## InMnF$_4$ (space group P$\bar{4}$3m)
DFT (PBEsol) results
remark: not the ground state
cell volume per atom: 18 Å³ per atom

## GeSSe (space group Cc)
PET-OMAD-S (machine-learned potential) results
remark: without LO-TO splitting
highest Γ-point phonon frequency: 373 cm-1

## LaOBiSe$_2$ (space group P4/nmm)
PBE+D3(BJ) results
formation energy per atom: -1.8 eV atom⁻¹

## Al4HfC4 (space group P-3m1)
DFT (PBE) results
density: 5.224 g cm⁻³
mean nearest-neighbor separation: 2.044 Å
lattice constant a: 3.338 Å
unit cell dimension c: 22.03 Å
average nearest-neighbor distance at the 6-coordinate Hf site: 2.355 Å

## Sc2In3AlN6 (space group Pm)
SevenNet-l3i5 (machine-learned potential) results
formation energy per atom: -0.6 eV atom⁻¹

## WMoCSi (space group P3m1)
DFT (PBEsol) results
remark: without LO-TO splitting
highest Γ-point phonon frequency: 616 cm-1

## RuCo2MnNi4 (space group P-4m2)
DFT (PBE) results
net magnetic moment μ: 1.1 Bohr magnetons per atom

## CsTi$_3$VO$_9$ (space group Pmn2$_1$)
PBE+U results
net magnetic moment μ: 0.0 Bohr magnetons per atom

## Hf2TiTaO8 (space group P2)
CHGNet 0.3.0 (machine-learned potential) results
arithmetic mean of the Voigt and Reuss shear moduli: 26.00 GPa
isotropic Young's modulus in the Voigt–Reuss–Hill (VRH) scheme: 73.69 GPa
ν$_H$: 0.417
longitudinal wave velocity of the polycrystalline aggregate: 4.994 km s⁻¹
polycrystalline transverse sound velocity: 1.883 km s⁻¹
Θ$_D$ (elastic): 267.4 K

## Cu3In (space group P-3m1), at 6 GPa
DFT-LDA results
calculated energy gap: 0.0 eV

## ordered Zr$_{0.5}$Ti$_{0.5}$H (space group Pm)
MS2 results
density of states N(E) averaged over approximately E$_F$ ± 0.4 eV: 0.562 states/eV per atom

## Ta$_3$Mo (space group P4/mmm), -0.75% biaxial strain in the (001) plane
DFT (PBE) results
density of states N(E) averaged over approximately E$_F$ ± 0.2 eV: 1.078 states/eV per atom

## ScRuFe$_2$O$_6$ (space group R3)
rSCAN results
cell volume per atom: 11 Å³ per atom

## Ge3Si7 (space group Cm), -2.4% uniaxial strain along [010], other dimensions held
GFN1-xTB (tight binding) results
remark: doubtful: the gap is so narrow that the bands may be crossed or inverted
calculated energy gap: 0.1 eV
measured: Si0.7Ge0.3 (alloy, amorphous): optical gap = 1.5 eV (film, hydrogenated (a-SiGe:H), Tauc plot)

## HfMo3N4 (space group P-3m1), -3% biaxial strain in the (0001) plane
optB88-vdW results
density of states N(E) averaged over approximately E$_F$ ± 0.2 eV: 0.356 states/eV per atom

## MgZnSbI (space group P3m1)
SevenNet-0 (machine-learned potential) results
remark: doubtful: it relaxed to a cell whose proportions differ from the given one's by over 8%
arithmetic mean of the Voigt and Reuss shear moduli: 7.90 GPa
isotropic Young's modulus in the Voigt–Reuss–Hill (VRH) scheme: 21.94 GPa
C$_{11}$: 40.21 GPa
C$_{12}$: 28.33 GPa
C$_{13}$: 24.93 GPa
C$_{33}$: 64.45 GPa